RbRuAsO6 in P312 | HSE06 | calculated band gap 1.75 eV